Pd2Si (P-62m), interstitial O atom, most stable site, O next to 2 Si, host Si displaced off the lattice sites | DFT-r2SCAN (remark: rough, from a coarse k-mesh) | relaxation volume: 14.0 Å3
Cu (Fm-3m), H_i migration, at the highest saddle for diffusion in three dimensions, H next to 3 Cu | DFT-r2SCAN (remark: rough, from a coarse k-mesh) | relaxation volume: 4.2 Å3
W (Im-3m), Re on W's site | DFT-r2SCAN (remark: the same calculation in PBEsol missed its lab check) | relaxation volume: -1.1 Å3 | rate of change of formation energy with (110) in-plane biaxial tensile strain: 26 meV/% | slope of defect formation energy vs. axial tensile strain, uniaxial stress in the [100] direction: 10 meV/%
rutile GeO2 (P42/mnm), interstitial As atom, in the lowest form on its migration path | DFT-r2SCAN (remark: a rival form or path lies close; not checked against measurements) | ΔV_rel (q = +3, EF = EV): 24.3 Å3 | relaxation volume in charge state +3 with the Fermi level at the conduction band minimum: 49.0 Å3
InP, In-site Si, in its lowest form at each charge | DFT-HSE06 | ΔV_rel (q = +1, EF = EV): -15.8 Å3 | relaxation volume in charge state +1 with the Fermi level at the conduction band minimum: -1.6 Å3 | change in formation energy per unit tensile biaxial strain in the (001) plane for charge state +1 with the Fermi level at the valence band maximum: 63 meV/% | slope of defect formation energy vs. tensile strain, uniaxial stress along [110], charge +1, Fermi level at the valence band edge: 31 meV/%
θ-CuAl2 (I4/mcm), Cu-site vanadium | DFT-PBEsol (remark: not checked against measurements) | relaxation volume: 5.1 Å3 | local magnetic moment on the solute atom: 0.0 μB | defect-induced magnetic moment change ΔM: 0.0 μB | rate of change of formation energy with (001) in-plane biaxial tensile strain: -64 meV/% | slope of defect formation energy vs. axial tensile strain, uniaxial stress in the [100] direction: -21 meV/%
baddeleyite-type HfO2, defect pair of O-site C and O-site C, in its lowest form at each charge | DFT-HSE06 (remark: not checked against measurements) | ΔV_rel (q = +2, EF = EV): 3.6 Å3 | relaxation volume in charge state +2 with the Fermi level at the conduction band minimum: 3.7 Å3 | change in formation energy per unit tensile biaxial strain in the (001) plane for charge state +2 with the Fermi level at the valence band maximum: -73 meV/% | slope of defect formation energy vs. tensile strain, uniaxial stress along [100], charge +2, Fermi level at the valence band edge: -11 meV/%
hcp Ti, defect pair of a single vacancy and Mo on a lattice site, in the lowest form on its migration path | DFT-PBEsol (remark: a rival form or path lies close; this method missed its lab check) | relaxation volume: -9.1 Å3
CuAu-I ordered InGaAs2 (P-4m2), interstitial O atom, an ordered alloy, in the lowest form on its migration path | DFT-r2SCAN (remark: a rival form or path lies close; not checked against measurements) | Ω_rel at q = 0: 13.4 Å3
α-Al2O3 (R-3c), Ni on Al's site, in its lowest form at each charge | DFT-r2SCAN (remark: not checked against measurements) | ΔV_rel (q = -1, EF = EV): 4.5 Å3 | relaxation volume in charge state -1 with the Fermi level at the conduction band minimum: -3.5 Å3
CaF2-type NiSi2, Ni-site Y | DFT-PBEsol (remark: not checked against measurements) | relaxation volume: 20.6 Å3 | rate of change of formation energy with (001) in-plane biaxial tensile strain: -118 meV/% | slope of defect formation energy vs. axial tensile strain, uniaxial stress in the [100] direction: -34 meV/%
β-Ga2O3 (C2/m), Re on Ga's site, in its lowest form at each charge | DFT-r2SCAN (remark: not checked against measurements) | ΔV_rel (q = +3, EF = EV): 5.4 Å3 | relaxation volume in charge state +3 with the Fermi level at the conduction band minimum: 27.1 Å3